DFT results

We ran ωB97X-D3(BJ) on gaseous MoCl3Br2⁺ (singlet, cation of: dibromotrichloromolybdenum) (remark: a ground state's spin is unsure) and found that its Hirshfeld partial charge on molybdenum is 0.72 e, its lowest net atomic charge on Cl from Hirshfeld population analysis is 0.00 e, its highest q_Hirshfeld among the Cl atoms is 0.01 e, its lowest net atomic charge on Br from Hirshfeld population analysis is 0.08 e and its highest q_Hirshfeld among the Br atoms is 0.18 e.
When gaseous MoO2Cl2(OH2) (name: aquadichlorodioxomolybdenum) is calculated with ωB97X-D3(BJ), the Hirshfeld partial charge on molybdenum is 0.86 e, the Hirshfeld atomic charge of each terminal O bound to the Mo centre is -0.29 e, the Hirshfeld partial charge on each chlorine atom is -0.21 e and the Hirshfeld charge on the aqua ligand is 0.15 e.
We ran ωB97X-D3(BJ) on gaseous Mo(iPrCp) (name: (isopropylcyclopentadienyl)molybdenum) and found that its Hirshfeld partial charge on molybdenum is 0.19 e, its Hirshfeld charge on the isopropylcyclopentadienyl ligand is -0.19 e, its spin population (Hirshfeld) of the molybdenum atom is 4.60 and its Hirshfeld spin population on the isopropylcyclopentadienyl ligand is 0.40.
When gaseous Mo(NH3) (name: amminemolybdenum) is calculated with ωB97X-D3(BJ) (remark: a ground state's spin is unsure), the Hirshfeld partial charge on molybdenum is -0.17 e, the sum of Hirshfeld atomic charges over the NH3 ligand is 0.17 e, the spin population (Hirshfeld) of the molybdenum atom is 5.85 and the integrated Hirshfeld spin density on the NH₃ ligand is 0.15.
We ran ωB97X-D3(BJ) on gaseous MoH2⁺ (sextet, rearranged, cation of: molybdenum dihydride) and found that its Hirshfeld partial charge on molybdenum is 0.84 e, its Hirshfeld partial charge on each hydrogen atom is 0.08 e, its spin population (Hirshfeld) of the molybdenum atom is 4.89 and its Hirshfeld spin population on each H atom is 0.06.
When gaseous Mo(CO)4(PMe3) (name: tetracarbonyl(trimethylphosphine)molybdenum) is calculated with ωB97X-D3(BJ), the Hirshfeld partial charge on molybdenum is 0.21 e, the lowest net charge of one carbonyl ligand from Hirshfeld population analysis is -0.18 e, the max. signed Hirshfeld charge on one CO ligand is -0.08 e and the Hirshfeld charge on the trimethylphosphine ligand is 0.23 e.
When gaseous MoOF4⁻ (doublet, anion of: tetrafluorooxomolybdenum) is calculated with ωB97X-D3(BJ), the Hirshfeld partial charge on molybdenum is 0.81 e, the Hirshfeld partial charge on oxygen is -0.39 e, the Hirshfeld partial charge on each fluorine atom is -0.36 e, the spin population (Hirshfeld) of the molybdenum atom is 0.85, the spin population (Hirshfeld) of the oxygen atom is -0.04 and the Hirshfeld spin population on each F atom is 0.05.
When gaseous MoCl3(PMe3)⁻ (quintet, anion of: trichloro(trimethylphosphine)molybdenum) is calculated with ωB97X-D3(BJ), the Hirshfeld partial charge on molybdenum is 0.22 e, the lowest net atomic charge on Cl from Hirshfeld population analysis is -0.45 e, the highest q_Hirshfeld among the Cl atoms is -0.41 e, the Hirshfeld charge on the trimethylphosphine ligand is 0.06 e, the spin population (Hirshfeld) of the molybdenum atom is 3.44 and the lowest Hirshfeld atomic spin density among the Cl atoms is 0.12.
We ran ωB97X-D3(BJ) on gaseous MoMe2 (name: dimethylmolybdenum) and found that its Hirshfeld partial charge on molybdenum is 0.44 e, its net Hirshfeld charge of each methyl (CH3) ligand is -0.22 e, its spin population (Hirshfeld) of the molybdenum atom is 3.82 and its Hirshfeld spin population ρ_spin of each coordinated methyl group is 0.09.
When gaseous MoCl3I⁻ (quartet, anion of: trichloroiodomolybdenum) is calculated with ωB97X-D3(BJ), the Hirshfeld partial charge on molybdenum is 0.40 e, the lowest net atomic charge on Cl from Hirshfeld population analysis is -0.38 e, the highest q_Hirshfeld among the Cl atoms is -0.31 e, the Hirshfeld partial charge on iodine is -0.39 e, the spin population (Hirshfeld) of the molybdenum atom is 2.46 and the lowest Hirshfeld atomic spin density among the Cl atoms is 0.12.
When gaseous MoCl2(PMe3)2⁻ (doublet, anion of: dichlorobis(trimethylphosphine)molybdenum) is calculated with ωB97X-D3(BJ) (remark: a ground state's spin is unsure), the Hirshfeld partial charge on molybdenum is 0.13 e, the lowest net atomic charge on Cl from Hirshfeld population analysis is -0.44 e, the highest q_Hirshfeld among the Cl atoms is -0.42 e, the least positive Hirshfeld charge on one trimethylphosphine ligand is -0.17 e, the most positive Hirshfeld charge on one trimethylphosphine ligand is -0.10 e and the spin population (Hirshfeld) of the molybdenum atom is 0.79.
We ran ωB97X-D3(BJ) on gaseous MoBr2(CO)3⁻ (doublet, anion of: dibromotricarbonylmolybdenum) and found that its Hirshfeld partial charge on molybdenum is 0.29 e, its lowest net atomic charge on Br from Hirshfeld population analysis is -0.40 e, its highest q_Hirshfeld among the Br atoms is -0.37 e, its lowest net charge of one carbonyl ligand from Hirshfeld population analysis is -0.19 e, its max. signed Hirshfeld charge on one CO ligand is -0.16 e and its spin population (Hirshfeld) of the molybdenum atom is 0.55.
When gaseous Mo(C6H6)⁺ (doublet, cation of: (benzene)molybdenum) is calculated with ωB97X-D3(BJ), the Hirshfeld partial charge on molybdenum is 0.78 e, the Hirshfeld charge on the benzene ligand is 0.22 e, the spin population (Hirshfeld) of the molybdenum atom is 0.98 and the Hirshfeld spin population on the benzene ligand is 0.02.
We ran ωB97X-D3(BJ) on gaseous Mo(PMe3)2⁻ (sextet, anion of: bis(trimethylphosphine)molybdenum) (remark: a ground state's spin is unsure; more diffuse functions might bind the anion more; the ion is at best metastable) and found that its Hirshfeld partial charge on molybdenum is -0.56 e, its Hirshfeld charge on each trimethylphosphine ligand is -0.22 e, its spin population (Hirshfeld) of the molybdenum atom is 4.31 and its Hirshfeld spin population on each trimethylphosphine ligand is 0.35.
We ran ωB97X-D3(BJ) on gaseous Mo(PMe3)2 (name: bis(trimethylphosphine)molybdenum) and found that its Hirshfeld partial charge on molybdenum is -0.33 e, its Hirshfeld charge on each trimethylphosphine ligand is 0.17 e, its spin population (Hirshfeld) of the molybdenum atom is 3.63 and its Hirshfeld spin population on each trimethylphosphine ligand is 0.18.
We ran ωB97X-D3(BJ) on gaseous MoCl(PMe3)2⁺ (quintet, cation of: chlorobis(trimethylphosphine)molybdenum) and found that its Hirshfeld partial charge on molybdenum is 0.41 e, its Hirshfeld partial charge on chlorine is -0.26 e, its least positive Hirshfeld charge on one trimethylphosphine ligand is 0.39 e, its most positive Hirshfeld charge on one trimethylphosphine ligand is 0.46 e, its spin population (Hirshfeld) of the molybdenum atom is 3.48 and its spin population (Hirshfeld) of the chlorine atom is 0.16.